Calculated properties

compound; symmetry; case; theory; remark; result
NiAuAg3In; P-6m2; -; DFT-LDA; doubtful: it includes the strain energy of another functional's geometry; E_form 0.0 eV atom⁻¹
ordered Hf1.5Ti0.5Ir3; #38; -; DFT (r2SCAN); -; calculated energy band gap 0.0 eV
Ru2ScBa3O9; #164; -; DFT (PBEsol); -; magnetization M 0.0 μB/atom
Pd9Mn2Zr; #123; +2.4% [100] uniaxial strain, lateral dimensions fixed; DFT (PBEsol); -; magnetization M 0.7 μB/atom
Ba2TeSe2; #139; -; DFT (PBEsol); -; "E_onset (α = 10 μm⁻¹) 2.075 eV; R at 589 nm 34.02 %; n at 589 nm 3.728; extinction coefficient κ (λ = 589 nm) 0.496; n at 193 nm 1.538; extinction coefficient κ (λ = 193 nm) 1.779"
Ti2V2C3; R3m; -; DFT (PBEsol); -; average volume per atom 10 Å3/atom
RhNaRbF6; #149; -; DFT (PBEsol); -; lowest optical-branch frequency at the BZ center (negative for an imaginary mode) 47.87 1/cm
chalcopyrite AgGaS2; I-42d; -; vdW-DF-C09; -; hole conductivity effective mass (directional harmonic mean) 0.377 m_0